harmonic transition-state theory on rev-vdW-DF2 gives the reaction TiF4* → TiF3* + F* on Al-terminated γ-TiAl(110) precovered with 6.6 C2H5 per nm² (slab cell with a surface area of 1.37 nm²) (remark: this method missed its lab check on clean surfaces' barriers; the surface itself rearranges; the layer rearranges into a higher form than its reference, and a lower one may exist; may include a further rebuilding of the surface; any barrier to entering the layer is left out; may be too fast, as any rise to the separated fragments isn't counted) a log10 of the reaction probability per collision from the gas (300 °C, if the layer doesn't block it) of -5.8.
harmonic transition-state theory on r2SCAN+rVV10//rev-vdW-DF2 predicts that the reaction Ru(PhEt)(chd)* → Ru(cyclo[C(CHCH3)CHCHCHCHCH])(chd)* + H* on Ru(0001) precovered with 7.5 CO per nm² (1.59 nm² cell, PhEt: ethylbenzene, chd: 1,3-cyclohexadiene) (remark: the same calculation in rev-vdW-DF2 missed its lab check on clean surfaces' barriers; the barrier may be too high, as the path starts above the reactants' lowest state; any barrier to entering the layer is left out; may be too fast, as any rise to the separated fragments isn't counted) has a log10 of the reaction probability per collision from the gas (300 °C, if the layer doesn't block it) of 0.0.
harmonic transition-state theory on RPBE//rev-vdW-DF2 predicts that the reaction ScCp3* → ScCp2* + (Cp)* on Al/Sc-terminated Al3Sc(111) precovered with 2.5 CH3CH(CH2)CH3 per nm² (slab cell with a surface area of 2.03 nm²) (remark: the barrier may be too high, as the path starts above the reactants' lowest state; any barrier to entering the layer is left out; only an estimate, as no saddle converged; may be too fast, as any rise to the separated fragments isn't counted) has a log10 of the reaction probability per collision from the gas (300 °C, if the layer doesn't block it) of -19.6.
harmonic transition-state theory on RPBE//rev-vdW-DF2 gives the dissociation of adsorbed Si3H8 into adsorbed SiH3SiHSiH3 and H on CO-precovered Ni/Si-terminated NiSi(111) (8.6 CO/nm²) (slab cell with a surface area of 1.16 nm²) (remark: the barrier may be too high, as the path starts above the reactants' lowest state; the surface itself rearranges; the layer rearranges into a higher form than its reference, and a lower one may exist) a log10 of the reaction probability per collision from the gas (300 °C, if the layer doesn't block it) of -32.5.
harmonic transition-state theory on optB88-vdW//rev-vdW-DF2 gives HI* dissociation into H* and I* on PF3-covered Mo(110) (PF3 coverage 3.6 nm⁻²) (slab cell with a surface area of 1.12 nm²) (remark: the same calculation in rev-vdW-DF2 missed its lab check on clean surfaces' barriers; any barrier to entering the layer is left out; the saddle is mainly another motion than the bond's breaking) a log10 of the reaction probability per collision from the gas (300 °C, if the layer doesn't block it) of 0.0.
harmonic transition-state theory on RPBE//rev-vdW-DF2 gives the reaction HCOOH* → COOH* + H* on Ir(211) precovered with 1.6 acac per nm² (1.82 nm² cell, acac: acetylacetonate) (remark: the layer has a lower arrangement that the search missed; counts from the reactant's rearranged layer; the top may be too high, as its layer is in a higher form than the reactant's; the search may have missed a lower arrangement of the layer; any barrier to entering the layer is left out) a log10 of the reaction probability per collision from the gas (300 °C, if the layer doesn't block it) of -4.2.
harmonic transition-state theory on rev-vdW-DF2 predicts that cleavage of Si3H8* into SiH3SiHSiH3* + H* on a tetragonal WSi2(112) slab terminated by Si and pre-covered by 9.6 CO per nm² (slab cell with a surface area of 1.24 nm²) (remark: this method missed its lab check on clean surfaces' barriers; the layer has a lower arrangement that the search missed; the surface itself rearranges; counts from the reactant's rearranged layer; the top may be too high, as its layer is in a higher form than the reactant's; the search may have missed a lower arrangement of the layer; may include a further rebuilding of the surface; the layer is metastable) has a log10 of the reaction probability per collision from the gas (300 °C, if the layer doesn't block it) of -20.6.
harmonic transition-state theory on optB88-vdW//rev-vdW-DF2 predicts that the dissociation of adsorbed Co(CH2CHCH2)(CO)3 into adsorbed Co(CO)3 and CH2CHCH2 on the Co/Si-terminated CoSi(100) surface bearing 2.6 N(CH3)2 per nm² (slab cell with a surface area of 1.56 nm²) (remark: the same calculation in rev-vdW-DF2 missed its lab check on clean surfaces' barriers; the path may rise further; only an estimate, as no saddle converged; may be too fast, as any rise to the separated fragments isn't counted; further bonds break past the saddle) has a log10 of the reaction probability per collision from the gas (300 °C, if the layer doesn't block it) of 0.0.
harmonic transition-state theory on r2SCAN+rVV10//rev-vdW-DF2 predicts that the reaction Al(CH3CH(CH2)CH3)3* → Al(CH3CH(CH2)CH3)2* + CH3CH(CH2)CH3* on Al-terminated θ-CuAl2(001) precovered with 1.6 hfac per nm² (1.83 nm² cell, hfac: hexafluoroacetylacetonate) (remark: the same calculation in rev-vdW-DF2 missed its lab check on clean surfaces' barriers; the barrier may be far too high, as the top wasn't joined to the reactant; no saddle, as the path falls straight to the products; may be too fast, as any rise to the separated fragments isn't counted) has a log10 of the reaction probability per collision from the gas (300 °C, if the layer doesn't block it) of -2.3.
harmonic transition-state theory on RPBE//rev-vdW-DF2 predicts that the surface reaction SiCl4_ad → SiCl3_ad + Cl_ad on Si-terminated NbSi2(10-12) in the presence of 6.5 coadsorbed Br per nm² (slab cell with a surface area of 1.53 nm²) (remark: the surface itself rearranges; the layer rearranges into a higher form than its reference, and a lower one may exist; DFT didn't follow the whole path; may be too fast, as any rise to the separated fragments isn't counted) has a log10 of the reaction probability per collision from the gas (300 °C, if the layer doesn't block it) of -39.0.
harmonic transition-state theory on RPBE//rev-vdW-DF2 gives the reaction Rh(hfac)(CO)2* → Rh(hfac)(CO)* + CO* on Rh(211) precovered with 5.6 CH3 per nm² (1.78 nm² cell, hfac: hexafluoroacetylacetonate) (remark: may be too fast, as any rise to the separated fragments isn't counted) a log10 of the reaction probability per collision from the gas (300 °C, if the layer doesn't block it) of -29.7.
harmonic transition-state theory on RPBE//rev-vdW-DF2 gives bond scission in SiH3N(CH3)2* to give N(CH3)2* and SiH3* on Si-terminated Mo3Si(110) with a pre-existing I adlayer of 5.9 atoms per nm² (slab cell with a surface area of 1.35 nm²) (remark: the layer rearranges into a higher form than its reference, and a lower one may exist; may be too fast, as any rise to the separated fragments isn't counted) a log10 of the reaction probability per collision from the gas (300 °C, if the layer doesn't block it) of -39.4.
harmonic transition-state theory on RPBE//rev-vdW-DF2 gives the reaction Ru(dmbd)(CO)3* → Ru(CH3C(CH2)C(CH2)CH2)(CO)3* + H* on Al-terminated RuAl(100) precovered with 22.3 Ru per nm² (1.61 nm² cell, dmbd: 2,3-dimethylbutadiene) (remark: the search may have missed a lower arrangement of the layer; may be too fast, as any rise to the separated fragments isn't counted) a log10 of the reaction probability per collision from the gas (300 °C) of 0.0.
harmonic transition-state theory on RPBE//rev-vdW-DF2 predicts that the reaction Ti(C6H6)2* → Ti(cyclo[CCHCHCHCHCH])(C6H6)* + H* on Si-terminated C54-TiSi2(111) precovered with 1.7 C6H6 per nm² (slab cell with a surface area of 1.82 nm²) (remark: the barrier may be too low, as DFT didn't follow the whole path; any barrier to entering the layer is left out; may be too fast, as any rise to the separated fragments isn't counted) has a log10 of the reaction probability per collision from the gas (300 °C, if the layer doesn't block it) of -16.5.
harmonic transition-state theory on rev-vdW-DF2 predicts that the RhCl(CO)2* → Rh(CO)2* + Cl* elementary reaction on Si-terminated MnP-type RhSi ((011) facet, axes b < a < c) with an I precoverage of 7.6 per nm² (slab cell with a surface area of 1.58 nm²) (remark: this method missed its lab check on clean surfaces' barriers; any barrier to entering the layer is left out; the saddle is mainly another motion than the bond's breaking; may be too fast, as any rise to the separated fragments isn't counted) has a log10 of the reaction probability per collision from the gas (300 °C, if the layer doesn't block it) of -4.1.
harmonic transition-state theory on optB88-vdW//rev-vdW-DF2 predicts that the reaction Ta(CH3)3Cl2* → Ta(CH3)2Cl2* + CH3* on Si-terminated TaSi2(10-12) precovered with 6.5 I per nm² (1.53 nm² cell) (remark: the same calculation in rev-vdW-DF2 missed its lab check on clean surfaces' barriers; the surface itself rearranges; the layer rearranges into a higher form than its reference, and a lower one may exist; the search may have missed a lower arrangement of the layer; only an estimate, as no saddle converged; may be too fast, as any rise to the separated fragments isn't counted) has a log10 of the reaction probability per collision from the gas (300 °C, if the layer doesn't block it) of -18.3.